Calculations on gaseous AlH2(OH2) (name: aquadihydridoaluminium) with ωB97M-V//ωB97X-D3(BJ) yield an Al 3p character of the excess-electron orbital in the fragmented anion of 52 %, an Al 3s character of the excess-electron orbital in the fragmented anion of 31 %, a H 1s character of the excess-electron orbital in the fragmented anion of 13 % and an rms radius of the added electron's orbital after fragmentation of the anion of 2.0 angstrom.